Calculated properties

- TiN(001)/a-Al2O3/TiN(001) stack with 5.2 extra O atoms per nm², Al atom (bonded to 1 H at 1.68 Å and 3 O at 1.74 to 1.80 Å; bonded to the added H; 2.8 Å into the amorphous Al2O3 from the electrode's outer plane) at H on O's site (1.8 Å into the amorphous Al2O3 from the electrode's outer plane) in a stack: LAK ΔSCF on r2SCAN geometries (remark: atoms' shifts narrowly missed their lab check; one small model of the interface; the stack has a lower, rebuilt form; the oxide's binding energies are probably too high) Al 2p binding energy relative to the Fermi level, calibrated to one measured line 74.34 eV
- amorphous HfO2 between Ti3AlC(001) electrodes, Al atom (bonded to 1 O at 1.85 Å and 7 Ti at 2.85 to 3.22 Å; in the electrode's outer plane) in a stack: LAK ΔSCF on r2SCAN geometries (remark: atoms' shifts narrowly missed their lab check; one small model of the interface; the stack's own moments are left out) Al 2p binding energy relative to the Fermi level, calibrated to one measured line 72.89 eV